Calculated properties

| formula | system | theory | result |
|---|---|---|---|
| ZB indium phosphide | Ir_In center, q = +2 | r2SCAN meta-GGA | average Bader charge of 4 P atoms 2.3 Å from the defect center -0.46 e; average Bader charge of 8 In atoms 4.1 Å from the defect center 0.81 e; average Bader charge of 3 In atoms 4.2 Å from the defect center 0.81 e |
| quartz-type germanium dioxide | (Hf_Ge + P_Ge) complex, charge +1, atom: P with 4 O at 1.52 to 1.55 Å, part of the defect | r2SCAN meta-GGA | P Bader charge q (ground state) 3.82 e |
| 3C-gallium phosphide | Nb_Ga center, charge +2, atom: P with 1 Nb at 2.39 Å and 3 Ga at 2.43 Å, 2.4 Å from the defect | r2SCAN meta-GGA | P Bader charge q (ground state) -0.91 e; change in P Bader charge relative to the perfect crystal -0.11 e |